First-principles data

At the r²SCAN level, a neutral silver vacancy in tetragonal InAgSe₂ (32-site supercell, all Δμ = 0 relative to the elemental phases) shows a formation energy of 1.03 eV.

At the PET-OMat-S (machine-learned potential) level, neutral tin on the manganese site in C1b SnMnAu (24-site supercell, all Δμ = 0 relative to the elemental phases) shows a formation energy of 0.01 eV.

According to MACE-MPA-0 (machine-learned potential), a neutral oxygen vacancy (site 3 of 4) in Cd₂Mg₅O₇ in C2/m, monoclinic (42-site supercell, all Δμ = 0 relative to the elemental phases) has a formation energy of 5.87 eV.

According to GGA-PBE, a neutral carbon vacancy (site 4 of 5) in SnSi₄C₅ in P3m1, trigonal (30-site supercell, all Δμ = 0 relative to the elemental phases) has a formation energy of 4.29 eV.

According to SevenNet-0 (machine-learned potential), neutral sulfur on the platinum site in a sheet of PtSSe (36-site supercell, all Δμ = 0 relative to the elemental phases) has a formation energy of 2.30 eV.

At the r²SCAN level, neutral hydrogen at an interstitial site in AlGa₄As₄Sb in P1, triclinic (30-site supercell, all Δμ = 0 relative to the elemental phases) (remark: doubtful: it includes the strain energy of another functional's geometry) shows a formation energy of 1.72 eV.

At the GGA-PBEsol level, a neutral yttrium interstitial in YSe in I4/mmm, tetragonal (Y-rich chemical potentials, 32 atoms per supercell, biaxial ε∥ = -2% in (001)) shows a formation energy of 6.43 eV.

At the LDA level, a neutral Te vacancy (site 2 of 3) in Mo2STe3 in P3m1 (24-atom cell, from the pure elements) (remark: doubtful: it includes the strain energy of another functional's geometry) shows a formation energy of 3.09 eV.

At the LDA level, a neutral H interstitial in HfZr3O8 in I-42m (24-atom cell, from the pure elements) (remark: doubtful: it includes the strain energy of another functional's geometry) shows a formation energy of 2.11 eV.

At the GGA-PBE level, a neutral oxygen vacancy (site 1 of 4) in Ge₃SiO₈ in C2, monoclinic (24-site supercell, all Δμ = 0 relative to the elemental phases) shows a formation energy of 2.95 eV.

According to LDA, a neutral germanium vacancy (next to 4 Ge) in GeSi₂ in P3m1, trigonal (36-site supercell, μ_Ge at the Ge-rich limit) has a formation energy of 2.20 eV.

At the SevenNet-l3i5 (machine-learned potential) level, a neutral boron vacancy in GaBNSb in R3m, rhombohedral (28-site supercell, all Δμ = 0 relative to the elemental phases) (remark: doubtful: it includes the strain energy of another functional's geometry) shows a formation energy of 0.36 eV.

According to SCAN, a neutral titanium vacancy in TiSr₂O₄ in Fmmm, orthorhombic (biaxially strained by -2% in the (110) plane (ordered-cell indices), supercell of 35 atoms, chemical potentials of the pure elements) (remark: doubtful: it includes the strain energy of another functional's geometry) has a formation energy of 15.62 eV.

According to revPBE, a neutral nitrogen vacancy (next to 4 Al and 2 Sc) in Al₃InSc₄N₈ in C2/m, monoclinic (48-site supercell, all Δμ = 0 relative to the elemental phases) (remark: doubtful: it includes the strain energy of another functional's geometry) has a formation energy of 3.13 eV.

According to PW91, a neutral tin interstitial in SnGeSi₁₄ in P4̄2m, tetragonal (32-site supercell, all Δμ = 0 relative to the elemental phases) (remark: doubtful: it includes the strain energy of another functional's geometry) has a formation energy of 4.43 eV.

According to GGA-PBEsol, a neutral Pt interstitial in PtGe2 in Pnnm (24-atom cell, Pt-rich) has a formation energy of 1.17 eV.

According to GGA-PBEsol, neutral fluorine at an interstitial site in trigonal Te (27-site supercell, all Δμ = 0 relative to the elemental phases) (remark: doubtful) has a formation energy of -1.58 eV.

At the PET-OMat-S+D3(BJ) (machine-learned potential) level, a neutral sulfur interstitial in ZnCd₂MgS₄ in Pm, monoclinic (biaxial strain: -1.2%, strain plane: (001) ({10-10} in the hexagonal basis), cell size: 32 atoms, reference: pure elements) shows a formation energy of 0.79 eV.

At the SevenNet-l3i5 (machine-learned potential) level, neutral lithium at an interstitial site in β-Si₃N₄ (28-site supercell, μ_Si at the Si-rich limit) shows a formation energy of -0.49 eV.

At the PET-OMAD-S (machine-learned potential) level, neutral hafnium on the zirconium site in a sheet of ZrHf₂SeS₅ (36-site supercell, all Δμ = 0 relative to the elemental phases) shows a formation energy of -0.04 eV.

According to MACE-MPA-0 (machine-learned potential), a neutral zinc vacancy (site 1 of 3) in Zn₃HgMgS₅ in Cm, monoclinic (30-site supercell, all Δμ = 0 relative to the elemental phases) has a formation energy of 3.63 eV.

At the rSCAN level, neutral lead on the selenium site (site 1 of 2) in Pb₅S₂Se₃ in C2/m, monoclinic (30-site supercell, all Δμ = 0 relative to the elemental phases) (remark: doubtful: it includes the strain energy of another functional's geometry) shows a formation energy of 2.98 eV.

According to GGA-PBE, a neutral nitrogen interstitial in AlInN₂ in P3m1, trigonal (biaxially strained by +1.5% in the (0001) plane (ordered-cell indices), supercell of 36 atoms, chemical potentials of the pure elements) has a formation energy of 2.85 eV.

At the r²SCAN level, a neutral indium vacancy in In₄CuAg in I422, tetragonal (24-site supercell, all Δμ = 0 relative to the elemental phases) shows a formation energy of 0.58 eV.